DFT results

Q: What does LDA give for wurtzite AlN with Zn on 16.7% of the cation sites and Zr on 16.7% of the cation sites ((0001) film at -3% biaxial strain, one quasi-random Al32Zn8Zr8N48 cell) (remark: not checked against measurements)?
A: The ε⊥^S (static, E ⊥ c) is 10.51 and the low-frequency dielectric constant for E ∥ c, clamped cell is 13.28.

Task: estimate the optB88-vdW//rev-vdW-DF2 result for the reaction cyclo[CH(SiCl)CHCHCHCH]* → (Cp)* + SiCl* on Si-terminated NiSi₂(111) (remark: the same calculation in rev-vdW-DF2 missed its lab check).
Answer: reaction barrier measured from the adsorbed reactant 0.70 eV

Task: estimate the r²SCAN result for H bound to a monovacancy in copper (Cu) in Fm3̄m (equilibrium vacancies, 1 bar H₂, compound formation excluded) (remark: not checked against measurements).
Answer: log10 of the hydrogen solubility (atoms per host atom) at 100 °C -19.8, log10 of the hydrogen solubility (atoms per host atom) at 400 °C -12.1 and log10 of the hydrogen solubility (atoms per host atom) at 800 °C -8.5

Task: estimate the HSE06 ΔSCF on r2SCAN geometries result for Ag on Zn's site next to S on O's site in wurtzite ZnO in P63mc (charge +3, atom: Ag with 3 O at 2.27 to 2.73 Å, 1 S at 2.32 Å and 4 Zn at 2.54 to 2.81 Å, part of the defect) (remark: such values missed their lab check, which had only other elements).
Answer: Ag 3d core-level shift with respect to Ag_Zn in the -1 charge state 3.78 eV

Task: estimate the PW6B95-D3(BJ)//ωB97X-D3(BJ) result for an intermediate of the gas-phase protolysis TaCl5 + N2H4 → Ta(NH2NH)Cl4 + HCl (singlet, whose only reacting bonds are the old H-N and the new Ta-N) (remark: not checked against measurements).
Answer: enthalpy relative to the separated reactants at 298 K -20.5 kJ mol⁻¹

Task: estimate the scalar-relativistic r2SCAN result for a single gas-phase pair of neutral Al and W atoms (for the lowest-energy unrestricted determinant found).
Answer: net unpaired electron count at an internuclear distance of 0.25 Å 1, net unpaired electron count at an internuclear distance of 0.3 Å 1, net unpaired electron count at an internuclear distance of 0.35 Å 1, net unpaired electron count at an internuclear distance of 0.4 Å 1, net unpaired electron count at an internuclear distance of 0.45 Å 1 and net unpaired electron count at an internuclear distance of 0.6 Å 1

Task: estimate the HSE06 on r2SCAN geometries result for an O atom (bonded to 1 In, 1 Ga and 1 Zn; 3.83 Å from the defect) at an O vacancy holding one H (charge -1; as H on metal; the missing O was bonded to 2 In and 2 Zn; nearest metals Zn at 1.8 Å, Zn at 1.9 Å, In at 2.1 Å, In at 2.5 Å and Zn at 3.6 Å) in amorphous In-Ga-Zn oxide (In:Ga:Zn = 4:2:3) (remark: such values missed their lab check; a learned potential made the glass; it may ionize in a larger cell; metals trap two of the electrons, and in HSE06 such forms are almost never as stable as charge +1; the sign means little, as η is near 1).
Answer: C_Q(¹⁷O) 4.59 MHz

Q: What does r2SCAN-D4/SMD//B3LYP-D4 give for the aqueous cleavage of the Si-Si bond of Si(OH)2F-SiH3 (a cluster model of silicon) by F⁻ (3 further explicit waters, etchant at 1 mol/L, an alternative to the lowest path found, associative path) (remark: this method missed its lab check)?
A: The largest free energy barrier at 25 °C measured from the reactants or any preceding minimum is 52.2 kJ mol⁻¹.

Q: What does LAK on r2SCAN geometries give for an O atom (neighbours Ga at 1.84 Å (which has 3 O), Zn at 1.95 Å (4 O), Zn at 1.96 Å (4 O); 2.88 Å from the defect) at an O vacancy (charge +1; the missing O was bonded to 1 Ga and 2 Zn; nearest metals Ga at 1.8 Å, Zn at 2.0 Å, Zn at 2.7 Å, Zn at 2.8 Å and Zn at 2.8 Å) in amorphous gallium zinc oxide with an atomic Ga:Zn ratio of 1:5 (remark: a learned potential made the glass; this form is never the stable one in HSE06)?
A: The spin-up minus spin-down s-electron count in the atomic PAW sphere is 0.005 electrons and the np↑ − np↓ within the atomic PAW sphere is 0.067 electrons.

Task: estimate the HSE06 result for O vacancy in low-density a-InGaZnO₄ (density 5.53 g/cm³) (168-atom supercell, sample 6, EF at the CBM, referenced to ½O₂) (remark: a learned potential made the glass; not checked against measurements).
Answer: defect formation energy at the lowest-energy site, q = 0 2.22 eV

Q: What does harmonic transition-state theory on rev-vdW-DF2 give for the reaction TiF* + H* → Ti* + HF* on Al-terminated Al₃Ti(110) (remark: this method missed its lab check on barriers; a lower minimum lies just before the saddle)?
A: The log10 of the site-normalized forward rate constant in s⁻¹ at unit coverages, 200 °C is -13.0, the log10 of the site-normalized forward rate constant in s⁻¹ at unit coverages, 300 °C is -8.3 and the log10 of the site-normalized forward rate constant in s⁻¹ at unit coverages, 400 °C is -5.1.

Q: What does r²SCAN give for Hf_Ta in a-Ru₅₀Ta₅₀ (site average) (remark: this method missed its lab check; a learned potential made the glass; only 2 sites gave a value; sites were chosen for an easy hop of the host's atom)?
A: The relative activation energy for vacancy hopping vs Ta (barrier difference less binding) is -0.47 eV.

Q: What does transition-state theory on HSE06-D3(BJ)//r2SCAN+rVV10 give for the reaction MoO2Cl2 → MoO2Cl2* (in which the surface's O-Si bond parts) at a full inhibitor layer of aniline (bound by aniline → C6H6N* + H*; 1.4 per nm²), less one molecule per cell, on dehydrated a-SiO₂ (1.4 free OH nm⁻², strained and exposed Si) (supercell area 1.45 nm², p_gas = 10 Pa) (remark: not checked against measurements; an unconfirmed saddle; its electronic state is in doubt; one patch of a glass that a learned potential made; the product can fall back, so it assumes a further step that takes 1 s; the slab has a lower form; with estimated vibrations)?
A: The base-10 logarithm of the per-site net rate in s⁻¹ at 250 °C, assuming no competing reactions is 3.9, the base-10 logarithm of the per-site net rate in s⁻¹ at 400 °C, assuming no competing reactions is 2.3 and the base-10 logarithm of the per-site net rate in s⁻¹ at 550 °C, assuming no competing reactions is -0.5.

Q: What does HISS give for a molecule of O₂ occupying an interstice in an amorphous oxide of In and Ga in the atomic ratio 1:2 (site bordering a void, molecular O₂ with S = 1 for q = 0, O–In bond length 2.61 Å, other O without metal bonds) (remark: a learned potential made the glass; not checked against measurements, and a related check on crystals missed; one site in one model)?
A: The effective U parameter (correlation energy) is 0.08 eV.

Q: What does r²SCAN give for interstitial As at the Σ7 (321)[-111] symmetric tilt grain boundary in diamond-cubic Si (most stable site, charge 0, one solute atom per 1.66 nm²)?
A: The shortest As–Si interatomic distance involving the solute is 2.31 Å, the local magnetic moment of the As solute from Hirshfeld analysis is 0.02 μ_B and the atomic volume of the As solute (Voronoi) is 22.1 Å³.

Q: What does r2SCAN+rVV10 give for BuNH2 adsorbed on β-Si3N4(0001) with 6.0 F and 6.0 NH per nm² (adsorbed as the whole molecule, 0.67 per square nanometre)?
A: The slab deformation energy is 0.05 eV, the adsorbate deformation energy is 0.04 eV, the interaction energy between the distorted adsorbate and distorted surface is -0.71 eV and the Ec^nl contribution to E_ads is -0.32 eV.